Simulation summary

Ti3Ga on diamond(001) by r²SCAN with HSE06 band edges (remark: this method failed its lab check) => Schottky barrier height for electrons 3.63 eV, Schottky barrier height for holes 1.66 eV
a-Be0.6Ge0.4O1.2N0.13/indium arsenide insulator-semiconductor interface by r2SCAN (remark: a learned potential made the glass; this method failed its lab check) => density of the dielectric 3.443 g/cm^3, high-frequency dielectric constant of the insulator 2.899
a-Si0.6Ge0.4O2/ML molybdenum diselenide insulator-semiconductor interface by dielectric-dependent PBE0 (remark: a learned potential made the glass; this method failed its lab check) => calculated insulator bandgap E_g 8.542 eV
amorphous Al0.8Sn0.2O1.6 on 4H-SiC by dielectric-dependent PBE0 (remark: a learned potential made the glass) => calculated insulator bandgap E_g 5.485 eV
orthorhombic gadolinium scandate (001) on orthorhombic strontium zirconate (001) by r²SCAN+rVV10 => work of separation per unit area 3.20 J m⁻², minimum distance across the interface d_min 2.08 Å, interface dipole 0.06 eV
silicon(100)/tantalum hemicarbide interface by r2SCAN => interface energy 1.33 J m⁻²
nickel(111)/sodium tantalate (120) by r²SCAN+rVV10 with HSE06 band edges => Schottky barrier height for electrons 0.50 eV
TiCu on diamond(001) by r²SCAN with HSE06 band edges (remark: this method failed its lab check) => Schottky barrier height for electrons 3.70 eV, Schottky barrier height for holes 1.60 eV
cubic lanthanum monoselenide (100) on orthorhombic dicalcium stannide (100) by r²SCAN+rVV10 => minimum distance across the interface d_min 2.79 Å, interface dipole 0.03 eV
ML WSSe (Se side down)/nickel disilicide (111) by r²SCAN+rVV10 with HSE06 band edges (remark: this method failed a lab check: a barrier's change between two contacts, against spectra) => Schottky barrier height for electrons 1.066 eV, Schottky barrier height for holes 0.864 eV
CoSi(001)/Si(001) interface with In substituted for Si, 1.35×10¹⁴ per cm² by r2SCAN (remark: an idealized interface; this method failed its lab check) => Φ_Bn 0.69 eV, hole barrier height 0.08 eV
hexagonal cadmium sulfide (10-10) on indium monoselenide (0001) [P-6m2] by r²SCAN+rVV10 => work of separation per unit area 0.32 J m⁻², minimum distance across the interface d_min 3.07 Å, interface dipole 0.65 eV
Pnma Nb2C(100) on P6/mmm ZrB2(10-11) by r²SCAN+rVV10 => work of separation per unit area 3.09 J m⁻², minimum distance across the interface d_min 2.20 Å, work function difference (Nb2C minus ZrB2) -0.65 eV
gallium nitride (000-1)/titanium disilicide interface by r²SCAN with HSE06 band edges (remark: this method failed its lab check) => Schottky barrier height for electrons 0.52 eV, Schottky barrier height for holes 2.64 eV
hexagonal trititanium aluminide (0001) on tetragonal Ba2TiSi2O8(100) by r²SCAN+rVV10 with HSE06 band edges (remark: this method failed a lab check: a barrier's change between two metals on one substrate) => Schottky barrier height for electrons 1.14 eV, Schottky barrier height for holes 4.72 eV
hexagonal cobalt(0001) on orthorhombic iridium monosilicide (101) by r²SCAN+rVV10 => work of separation per unit area 4.16 J m⁻², minimum distance across the interface d_min 2.18 Å, work function difference (Co minus IrSi) -0.24 eV
Sb(0001) on Nb2O5(110) (B-type pentoxide structure) by r²SCAN+rVV10 with HSE06 band edges => Schottky barrier height for electrons 1.46 eV
tetragonal molybdenum disilicide (001) on cubic lanthanum oxide (110) by r²SCAN+rVV10 (remark: this method failed a lab check: work of separation) => work of separation per unit area 1.57 J m⁻²
ZnS0.4375Te0.5625/Al0.875Ga0.125P0.5625Sb0.4375 heterostructure, (110) orientation, at the in-plane lattice constant of InP by HSE06 + spin-orbit coupling => valence band offset ΔE_v (positive if lower in Al0.875Ga0.125P0.5625Sb0.4375) -0.427 eV, calculated E_g(ZnS0.4375Te0.5625) 1.800 eV, calculated E_g(Al0.875Ga0.125P0.5625Sb0.4375) 1.373 eV
copper(001)/tantalum pentoxide (110) by r²SCAN+rVV10 => equilibrium interfacial distance d_0 2.05 Å
hexagonal lanthanum(0001) on monoclinic magnesium metagermanate (11-1) by r²SCAN+rVV10 => minimum distance across the interface d_min 2.34 Å, interface dipole -0.84 eV
ML tungsten diselenide/iron(100) by r²SCAN+rVV10 => unrelaxed work of separation W_sep 0.967 J m⁻², monolayer–substrate separation 2.50 Å, work function Φ of the contact 3.835 eV, vacuum-level shift ΔE_vac upon sheet adsorption 0.182 eV
Ru(0001) on CaF2(110) (fluorite structure) by r²SCAN+rVV10 (remark: this method failed a lab check: a work of adhesion's change between two substrates) => interface separation energy 0.58 J m⁻², work of adhesion (limited to the metal's work of cohesion) 0.58 J m⁻², Young–Dupré contact angle 145 °
monoclinic zirconium molybdate (20-1)/rhombohedral cadmium chloride (0001) interface by r²SCAN+rVV10 with HSE06 band edges => valence band offset ΔE_v (positive if lower in CdCl2) -0.64 eV, conduction band offset ΔE_c (positive if lower in CdCl2) -1.17 eV